Calculated properties

## USeTe (space group #62)
DFT (PBEsol) results
average volume per atom: 24.5 Å^3/atom